Computed values

With r2SCAN meta-GGA, we obtain for Zn at the Ga position in hexagonal YCu₃Ga₂ (space group P6/mmm, No. 191) (1/12 substitution) a density of states within about 0.4 eV of the Fermi level of 0.437 states/eV per atom.